Task: estimate the DFT (r2SCAN) result for tetragonal YHfGe (P4/nmm).
Answer: volume per atom 22.8 A^3/atom

Task: estimate the r²SCAN+rVV10 result for Co2ZnGa4Ge (P42/m).
Answer: volume per atom 15.0 A^3/atom